MS-B86bl predicts that WB (tungsten monoboride) in Cmcm, no. 63 (on the lattice of CrB) has a density of electronic states g(E) within roughly 0.2 eV on either side of the Fermi level of 0.291 states/eV per atom and a mean carrier speed at the Fermi energy of 8.636 10⁵ m/s.
DFT (LDA) gives ordered SnS$_{0.5}$Se$_{0.5}$Te in P3m1, no. 156 (+1% biaxial strain in the (0001) plane) a density of electronic states g(E) within roughly 0.2 eV on either side of the Fermi level of 0.316 states/eV per atom.